Computed values

DFT-r2SCAN run on Ti2CO, (110) film, about 8 Å thick, with V for the outermost Ti finished: net spin moment = 0.36 μB per atom
EV93 run on orthorhombic GeSi₃ in Pmmn, (001) surface, 10.9 Å film, hydrogen-capped finished: VBM depth below vacuum = 4.72 eV
MACE-MPA-0 (machine-learned potential) run on tetragonal Ta₆CrRu in I4/mmm finished: mean atomic volume = 16.8 Å^3/atom
rVV10 run on monoclinic MnTe₂S₆ in C2/m finished: K_0 = 33 GPa
HSEsol run on trigonal Zr₇TaC₄ in P3m1 finished: mean atomic volume = 16.4 Å^3/atom
r²SCAN+SOC run on orthorhombic Sr₃Sn₅ in Cmcm, Ga substitutional on Sn (Ga_Sn) (11-fold site), 1 in 20 finished: average DOS within approximately ±0.4 eV of the Fermi level = 0.384 states/eV per atom
GW (G0W0@r²SCAN) run on rhombohedral SrPdBi₂O₆ in R3, Sb substitutional on Bi (Sb_Bi) (site 2 of 2), 1 in 8 (remark: doubtful: the cells may differ in a second way, such as a distortion that only some of them made, so their differences needn't come from the stated change) finished: calculated max. energy gap near E_F = 1.849 eV, calculated HOMO-LUMO energy gap ΔE_HL = 1.849 eV
DFT-r2SCAN run on tetragonal Mn₄Co₃Ni in I4/mmm, (100) surface, 8.0 Å film finished: vacuum work function = 4.37 eV
PET-MAD-S 1.6 (machine-learned potential) run on Pb4Sn4S2TeSe5 in Pm finished: polycrystalline transverse sound velocity = 1.536 km s⁻¹, Debye characteristic temperature from elastic data = 165.2 K
DFT (LDA) run on CuAl2-type FeGe₂ finished: average DOS within approximately ±0.4 eV of the Fermi level = 0.632 states/eV per atom, spin polarisation near the Fermi level = -31.14 %, maximum spin magnetic moment on a single atom = 1.142 μ_B; vs measured: ordered moment 1 μB (for Fe, 4.2 K, approximate)
DFT-HSE06 run on tetragonal Ba₂Se₃ in I4₁md, As substitutional on Se (As_Se) (5-fold site), 1 in 18 finished: calculated max. energy gap near E_F = 0.947 eV, calculated HOMO-LUMO energy gap ΔE_HL = 0.947 eV, total spin magnetic moment of the cell = 1 μ_B, maximum spin magnetic moment on a single atom = 0.329 μ_B
GAM run on Sn3GeSSe7 in P3m1, Bi substituting for Se (site 6 of 7), 1 in 21 (remark: doubtful: it includes the strain energy of another functional's geometry) finished: substitution energy = 0.98 eV
SevenNet-0+D3(BJ) (machine-learned potential) run on monoclinic InAl₂Se₃ in C2/m finished: VRH shear modulus G = 10.91 GPa, isotropic Young's modulus in the Voigt–Reuss–Hill (VRH) scheme = 28.68 GPa, highest Gamma-point phonon wavenumber of the calculated cell = 409.5 cm-1, Poisson's ratio ν_H in the Hill approximation = 0.314
DFT-PBEsol run on rhombohedral Hf₂TiV₂N₅ in R3m, H substitutional on N (H_N) (site 1 of 5), 1 in 20 finished: average DOS within approximately ±0.4 eV of the Fermi level = 0.444 states/eV per atom, spin polarisation near the Fermi level = 0.10 %, maximum spin magnetic moment on a single atom = 0.951 μ_B
PET-OMat-S (machine-learned potential) run on SrPdSn3 in I4mm, Ca substituting for Sr, 1 in 5 finished: substitution energy = 0.47 eV
DFT-r2SCAN run on triclinic Hf₃MoC₄ in P-1, Si substitutional on C (Si_C) (next to 5 Hf and 1 Mo), 1 in 16 (remark: doubtful) finished: substitution energy = 3.46 eV
r²SCAN+SOC run on tetragonal Zr₄PdAg in P4/mmm, (101) surface, 12.6 Å film finished: average DOS within approximately ±0.2 eV of the Fermi level = 0.801 states/eV per atom
HISS run on RbSrCl3 in Pnma, (001) surface, 3.8 Å film finished: VBM depth below vacuum = 7.61 eV
DFT-r2SCAN run on tetragonal TaMo₇ in P4/mmm, neutral C in an interstitial position (Cᵢ), 32-atom cell finished: largest atomic shift in the host crystal = 0.326 angstrom
DFT-HSE06 run on rhombohedral CoOsF₆ in R-3, (11-20) surface, 13.0 Å film finished: E_vac − E_CBM = 6.30 eV
DFT-HSE06 run on tetragonal PdAuAgIn in I-4m2 finished: calculated electronic band gap = 0.00 eV
DFT-r2SCAN run on TlCuHfS3 in Cmcm, Ta substituting for Hf, 1 in 6 finished: substitution energy = 2.70 eV
DFT-PBEsol run on Ti5Ru4Cu in P4/m finished: K_0 = 212 GPa
vdW-DF3-opt1 run on Y2ScGe2 in P4/mbm, (100) surface, 10.9 Å film (remark: doubtful: it includes the strain energy of another functional's geometry) finished: surface energy γ = 1.67 J/m2
GW (G0W0@r²SCAN) run on orthorhombic BiSbOS₂ in Cmc2₁ finished: calculated electronic band gap = 1.57 eV
r²SCAN+rVV10+SOC run on A15 V₃Co, Ir substitutional on vanadium (Ir_V), 1 in 24 finished: average DOS within approximately ±0.4 eV of the Fermi level = 1.008 states/eV per atom
DFT-HSE06 run on tetragonal Zr₂NbBi in P4/mmm, (110) surface, 12.9 Å film finished: calculated electronic band gap = 0.00 eV
DFT-PBEsol run on hexagonal Nb₅Si₄ in P6₃/mcm, Pb substitutional on Si (Pb_Si) (8-fold site), 1 in 16 finished: average DOS within approximately ±0.4 eV of the Fermi level = 0.590 states/eV per atom
DFT-r2SCAN run on TiIr7 in Fm-3m finished: average DOS within approximately ±0.4 eV of the Fermi level = 0.708 states/eV per atom
DFT-HSE06 run on CuInBrI3 in P1, Te substituting for I (site 3 of 3), 1 in 15 finished: calculated max. energy gap near E_F = 1.361 eV, calculated HOMO-LUMO energy gap ΔE_HL = 1.266 eV, total spin magnetic moment of the cell = 1 μ_B, maximum spin magnetic moment on a single atom = 0.381 μ_B
r²SCAN+D3(BJ)-ATM run on hexagonal Ba₄MgAg₂ in P6₃/mmc finished: average DOS within approximately ±0.4 eV of the Fermi level = 0.898 states/eV per atom
r²SCAN+D4 run on trigonal InGa₂As₃ in P31m, Sb substitutional on As (Sb_As) (next to 4 Ga), 1 in 18 finished: calculated max. energy gap near E_F = 0.474 eV, calculated HOMO-LUMO energy gap ΔE_HL = 0.474 eV